Calculated properties

With r²SCAN, we obtain for germanium (Fd-3m) (under uniaxial tension along [111], all other stress components relaxed) a bond length d of the most stretched Ge–Ge pair at a tensile strain of 0% of 2.460 Å, a bond length d of the most stretched Ge–Ge pair at a tensile strain of 1% of 2.476 Å, a bond length d of the most stretched Ge–Ge pair at a tensile strain of 2.5% of 2.501 Å, a bond length d of the most stretched Ge–Ge pair at a tensile strain of 5% of 2.546 Å, a bond length d of the most stretched Ge–Ge pair at a tensile strain of 7.5% of 2.594 Å and a bond length d of the most stretched Ge–Ge pair at a tensile strain of 10% of 2.647 Å.